Computed values

tetragonal HfO2, N-on-O substitution (N(O)) by r2SCAN with HSE06 band edges (remark: a further charge may be stable; this method missed its lab check) -> most positive stable charge 5 e, lowest stable charge state q -1 e
amorphous ternary oxide containing indium and gallium in a mole ratio of 2 to 1, O atom (bonded to 2 In and 1 Ga; 2.76 Å from the defect) at an O vacancy (charge 0; the missing O was bonded to 2 In and 1 Ga; nearest metals In at 1.5 Å, In at 1.8 Å, Ga at 1.9 Å, Ga at 3.5 Å and In at 3.6 Å) by DFT-r2SCAN (remark: such values missed their lab check; a learned potential made the glass) -> NQCC C_Q for ¹⁷O 4.06 MHz, quadrupole asymmetry parameter η 0.15
LuCd3 (Cmcm, #63), after r2SCAN structural relaxation, unit cell with c < a < b by PBEsol + Boltzmann transport with a constant relaxation time (remark: the same calculation in r2SCAN missed its lab check on Hall coefficients for a constant mean free path; the mean Hall coefficient's sign depends on the scattering that is assumed) -> ordinary low-field Hall coefficient RH for B ∥ a at 295 K (negative for electrons) -1.40 ×10⁻¹⁰ m³/C, low-field ordinary Hall constant at 295 K for a field applied along the b direction (positive if hole-like) -0.473 ×10⁻¹⁰ m³/C, normal Hall coefficient at 295 K in a weak magnetic field parallel to c (negative for n-type conduction) -0.099 ×10⁻¹⁰ m³/C, low-field ordinary Hall constant at 295 K, averaged over field directions (positive if hole-like) -0.657 ×10⁻¹⁰ m³/C
Ti(NMe2)4 adsorbed on Si(111), with one CH3 on each top Si atom, coverage 0.87 per nm², intact by r2SCAN+rVV10 (remark: not checked against measurements) -> adsorbate binding energy Eb (more negative = stronger binding) -0.54 eV
SiCl3* dissociation to SiCl2* and Cl* on C54-phase TiSi2(131) with mixed Si/Ti termination (indexed with a < b < c) by harmonic transition-state theory on r2SCAN+rVV10//rev-vdW-DF2 (remark: the same calculation in rev-vdW-DF2 missed its lab check on barriers) -> log10 of the rate constant of the forward reaction in s⁻¹ at 200 °C 11.7, log10 of the rate constant of the forward reaction in s⁻¹ at 300 °C 11.9, log10 of the rate constant of the forward reaction in s⁻¹ at 400 °C 12.1, log10 of the reverse rate constant in s⁻¹ at 300 °C, per site at unit coverages -0.2
α-quartz SiO2 (P3221), P on Si's site, net spin 1 μB at charge 0 and 0 μB at charge -1, in a metastable form at charge -1 by DD-r2SCAN (remark: one charge is never the lowest (negative U)) -> ΔQ (0/-1) 2.67 amu^½ Å, maximum ionic displacement between the 0 and -1 charge states 0.25 Å
Al substituting for Cu at the coincidence interface of Al-terminated θ-CuAl2(001) with TiN(001), antisite on an Cu site, 2.2 Å from the interface, 0.72 nm²/antisite, 1:4 matched surface cells, rotated 0°, TiN strained by 0.3%/0.3% by DFT-r2SCAN (remark: not checked against measurements; an idealized interface, with no sites tried inside the TiN) -> energy of the segregated solute minus that of the solute on a substitutional site in bulk CuAl2 0.32 eV
reaction Ta((CH3)3CN)(NH2)* → Ta((CH3)3CN)(NH)* + H* on N-terminated ε-TaN(10-11) by r2SCAN+rVV10//rev-vdW-DF2 (remark: this method puts whole depositions too far uphill) -> reaction energy at infinite separation of the adsorbed species -0.69 eV
a 4-atom Pd cluster on monolayer h-BN, lowest form found, unreacted with the surface by DFT-PBEsol (remark: the same calculation in r2SCAN+rVV10 missed its lab check) -> energy gain per atom on clustering of isolated adatoms (positive if clustering is favorable) 1.01 eV, reaction energy for cluster(N) → cluster(N−1) + isolated adatom, all adsorbed 2.24 eV, excess energy per atom relative to the bulk metal 2.08 eV, average binding energy per atom of the supported cluster, free-atom reference (positive = bound) 2.36 eV, energy to split into supported clusters of 2 and 2 atoms 2.94 eV
Pt2Al (Pnma), r2SCAN structure, axes b < a < c by LAK + Boltzmann transport with a constant mean free path (remark: the same calculation in r2SCAN missed its lab check; a component's sign depends on the scattering that is assumed) -> ordinary low-field Hall coefficient RH for B ∥ a at 295 K (negative for electrons) 1.38 ×10⁻¹⁰ m³/C, low-field ordinary Hall constant at 295 K for a field applied along the b direction (positive if hole-like) 2.70 ×10⁻¹⁰ m³/C, normal Hall coefficient at 295 K in a weak magnetic field parallel to c (negative for n-type conduction) -0.460 ×10⁻¹⁰ m³/C, low-field ordinary Hall constant at 295 K, averaged over field directions (positive if hole-like) 1.21 ×10⁻¹⁰ m³/C
the aqueous equilibrium [MnF(H2O)5]²⁺ + F⁻ ⇌ [MnF2(H2O)4]⁺ + H2O by PBE0-D3(BJ)/SMD//B3LYP-D4 with no outer waters (remark: the same calculation in ωB97M-V/SMD missed its lab check; the method's mean absolute error on like measurements is 8.8 log units) -> log10 of the stability constant at 25 °C 25.1
InGaZnO4 in the amorphous phase, H atom (neighbours Zn at 1.73 Å (which has 4 O); nearest O at 2.42 and 2.46 Å) with the most spin in its sphere at interstitial H (charge 0; as H on metal; nearest metals Zn at 1.7 Å, Zn at 2.7 Å, Zn at 2.8 Å, Ga at 2.9 Å and Zn at 3.0 Å) by DFT-r2SCAN (remark: a learned potential made the glass; this form is never the stable one in HSE06) -> s-projected atomic spin population (PAW sphere) 0.270 electrons
reaction NH* + O* → OH* + N* on Si-terminated MnP-type RhSi(011) (axes b < a < c) by rev-vdW-DF2 -> dTS(N-H), breaking bond 1.24 Å, forming H-O bond distance at the TS 1.30 Å, absolute value of the transition-state imaginary frequency, frozen slab 1138 cm^-1, Q_ads^TS (Bader, net) -2.34 e, zero-point energy correction to the forward activation energy -0.11 eV
wurtzite InN, Sb-on-In substitution (Sb(In)), 1E20 defects/cc, defect charge +2, free-carrier scattering off by PBEsol (partly with r2SCAN force constants) + T-matrix and Boltzmann transport (remark: the same calculation in r2SCAN missed its lab check on dopants that give free carriers; the defect's scattering is probably a little low; the host's gap nearly or wholly closes in this functional) -> defect contribution to the mean phonon scattering rate at 0.5 THz 0.0071 ns⁻¹, defect contribution to the mean phonon scattering rate at 1 THz 0.12 ns⁻¹, defect contribution to the mean phonon scattering rate at 1.5 THz 0.64 ns⁻¹, defect contribution to the mean phonon scattering rate at 2 THz 2.5 ns⁻¹, defect contribution to the mean phonon scattering rate at 3 THz 17 ns⁻¹, defect contribution to the mean phonon scattering rate at 4 THz 22 ns⁻¹
molybdenum-doped tetragonal HfO2 (P42/nmc), 6.25% of cation sites occupied by Mo, with compensating vacancies on 3.12% of cation sites, stress-free, Hf29Mo2O64 SQS supercell, one configuration by r2SCAN+rVV10 (remark: not checked against measurements; the tetragonal cell is distorted, and is tetragonal only on average) -> one third of the trace of the optical dielectric tensor 4.85
aqueous cleavage of the Si-H bond of Si(OH)-H on an edge of a ten-atom cage cut from silicon and capped with H, as on a (100) face (a cluster model of silicon) by water, associative route in pure H₂O, 3 explicit waters in addition to the reactants by ωB97M-V/SMD//B3LYP-D4 (remark: this method missed its lab check) -> contribution of the gas-phase electronic energy to Δ‡G at T = 25 °C 80.9 kJ/mol, continuum solvation contribution to the Gibbs energy of activation at 25 °C -20.4 kJ/mol, ZPE contribution to ΔG‡ at 25 °C -3.9 kJ/mol, thermal enthalpy contribution to the Gibbs free energy of activation at 25 °C -3.2 kJ/mol, −TΔS‡ at 25 °C 53.3 kJ/mol